compound  system  functional  remark  surface energy [J/m2]
FeSi-type chromium monosilicide  (001) face, 11.4 Å thick  r²SCAN  doubtful: it includes the strain energy of another functional's geometry  2.28